Simulation summary

Ru on Al's site at the coherent twin boundary on (111) in Al3Sc in Pm-3m (a mirror twin, relative to its site in the bulk) was studied in RPBE on rescaled r2SCAN geometries (VASP) (remark: not checked against measurements), where its segregation energy at a site with 8 aluminum and 4 scandium neighbours, 0.0 Å from the fault centre equals -0.189 eV and its segregation energy at a site with 8 aluminum and 4 scandium neighbours, 2.3 Å from the fault centre equals 0.050 eV. Within LDA on rescaled PBEsol geometries, the solute Fe on the (111) surface of Pt in Fm-3m (unreconstructed, with the B step (close-packed, with a triangular microfacet), on the vicinal (332) surface with terraces 12.8 Å wide, one Fe per 8.3 Å of step, relative to Fe in place of a top-layer Pt atom in the terrace's middle) (remark: not checked against measurements) is found to have a site energy for substitution of a step-edge Pt atom of -0.06 eV, a substitutional site energy at a surface-layer Pt position at the step bottom of -0.03 eV, an energy of the adatom site at the step, with the extra Pt atom at its bulk chemical potential of 0.38 eV and a relative energy of the adatom-on-terrace configuration (additional Pt atom taken at the bulk energy per atom) of 1.16 eV. Within r2SCAN (VASP), antimony on a gallium site at a coherent twin boundary (CTB) on (111) in GaP (gallium phosphide) in F-43m, No. 216 (a rotation twin, charge 0, relative to its site in the bulk) (remark: not checked against measurements) is found to have a site energy at 1.2 Å from the fault center toward the anion face (hexagonal stacking) of -0.067 eV, an E_seg (cubic stacking, 2.0 Å from the fault midplane toward the cation face) of -0.207 eV, a site energy E_site in cubic (ABC) stacking at a distance of 4.3 Å from the central plane of the fault in the anion-face direction of 0.021 eV, an E_seg (cubic stacking, 5.1 Å from the fault midplane toward the cation face) of 0.005 eV and a site energy E_site in cubic (ABC) stacking at a distance of 7.5 Å from the central plane of the fault in the anion-face direction of 0.001 eV. Within PBEsol, magnesium as a solute on the (100) face of Cu (copper) in Fm-3m, No. 225 (unreconstructed, with the step along [011], on the vicinal (9 -1 1) surface with terraces 11.4 Å wide, one Mg per 7.6 Å of step, relative to Mg in place of a top-layer Cu atom in the terrace's middle) (remark: not checked against measurements) is found to have a site energy for substitution of a step-edge Cu atom of 0.02 eV, a substitutional site energy at a surface-layer Cu position at the step bottom of 0.32 eV, an energy of the adatom site at the step, with the extra Cu atom at its bulk chemical potential of 0.08 eV and a relative energy of the adatom-on-terrace configuration (additional Cu atom taken at the bulk energy per atom) of 0.62 eV.